DFT results

PET-OMat-S (machine-learned potential) gives IrNiSi4 [C2/m] a ΔH_f of -0.44 eV per atom.

SevenNet-l3i5 (machine-learned potential) predicts that PdNiGeSi [Pmm2, #25] (remark: doubtful: it relaxed to a cell whose proportions differ from the given one's by over 8%) has an atomic volume of 14.0 Å3/atom.

PW91 gives ZnMnSe2 [R3m] an atomic volume of 24.7 Å3/atom.

r2SCAN+rVV10 gives WHfS3Te [P3m1, #156] (pressure: 1.5 GPa) a theoretical E_g of 0.00 eV.

PBEsol gives SbGa2P3 [Imm2] (at 8 GPa) an atomic volume of 16.9 Å3/atom.

LDA gives WO3 [P4/nmm, #129] (ε_biax = -0.8% in the (001) plane) (remark: without LO-TO splitting) a highest phonon wavenumber at q = 0 (without LO–TO splitting) of 1092 cm-1.

PET-MAD-S 1.6 (machine-learned potential) predicts that Rb2PdAgF6 [I4/mmm, #139] (under uniaxial strain of -3% in the [001] direction) has an E_strain of 4.490 meV atom⁻¹ and a longitudinal stress in uniaxial tension (+) or compression (−) of -3.148 GPa.

PET-OMat-S (machine-learned potential) gives ZrTi2VO8 [Cmm2, #35] an atomic volume of 11.2 Å3/atom.